DFT results

r2SCAN+rVV10 predicts that TaF5 on (1×1)-H/Ru(0001), H at fcc sites (adsorbed without dissociation, 0.99/nm²) has a length of the shortest adsorbate-to-surface Ta-H bond of 2.68 Å and a largest Ta-F bond length change, adsorbed minus free molecule of 0.030 Å.
r2SCAN+rVV10 gives TaF5 adsorbed on Si(100)-(2×1), with one H on each dimer atom (coverage 0.85 per nm², intact) a length of the shortest adsorbate-to-surface Ta-H bond of 2.10 Å and a largest Ta-F bond length change, adsorbed minus free molecule of 0.047 Å.